glassy InGaZnO₄, O atom (bonded to 2 In and 2 Zn; 2.98 Å from the defect) at interstitial H (charge -1; as H on metal; nearest metals In at 1.9 Å, Zn at 2.1 Å, Ga at 2.1 Å, Zn at 2.3 Å and In at 3.1 Å) by r2SCAN meta-GGA (remark: such values missed their lab check; a learned potential made the glass; usually not the lowest form at this charge) -> ¹⁷O C_Q 1.88 MHz, η (EFG) 0.35